r²SCAN+rVV10 gives In$_{2}$SeS$_{2}$ (P-3m1) a mean Bader charge (In) of 1.35 e, a mean Bader charge (Se) of -0.97 e and a mean Bader charge (S) of -0.87 e.

r²SCAN+rVV10 predicts that Pa(HPO$_{3}$)$_{2}$ (P-3m1) has a net magnetic moment of 0.09 μB per atom.

HSE06 predicts that KLiFe2Br8 (P-3) has a computed band gap of 3.00 eV.

r²SCAN+rVV10 predicts that C$_{18}$H$_{28}$Br$_{2}$ (P-1) has an elastic constant (C11) of 24.5 GPa, an elastic constant (C12) of 10.1 GPa, an elastic constant (C13) of 11.9 GPa, an elastic constant (C22) of 14.4 GPa, an elastic constant (C23) of 6.6 GPa and an elastic constant (C33) of 26.8 GPa.

r2SCAN predicts that Sc$_{3}$FeAl$_{3}$Si$_{2}$ (P-62m) has a computed band gap of 0.00 eV.

r²SCAN+rVV10 gives Ag$_{3}$ZrTe$_{4}$ (P-43m) a mean Bader charge (Ag) of 0.00 e, a mean Bader charge (Zr) of 1.68 e and a mean Bader charge (Te) of -0.42 e.

r2SCAN gives Dy3NiAlS7 (P63) a quadrupole coupling size (Al) of 0.669 MHz and a highest NQR line (Al) of 0.201 MHz.

r2SCAN predicts that Cu$_{2}$Ag$_{4}$Au$_{5}$ (Pbam) has a states at the Fermi level per eV per atom of its element (Cu 3d) of 0.098, a states at the Fermi level per eV per atom of its element (Ag 4d) of 0.039 and a states at the Fermi level per eV per atom of its element (Au 5d) of 0.072.